Simulation summary

crystal, case, theory, 2S+1 (ground state)
gaseous Pd(OAc)⁺, cation of: (acetato)palladium, ωB97M-V//ωB97X-D3(BJ), 1
gaseous TiOF⁺, cation of: fluorooxotitanium, ωB97M-V//ωB97X-D3(BJ), 1